crystal	space group	theory	remark	maximum zone-center phonon frequency (no LO-TO splitting) [1/cm]
NbV4Mo	F-43m	PET-OMAD-S (machine-learned potential)	without LO-TO splitting	405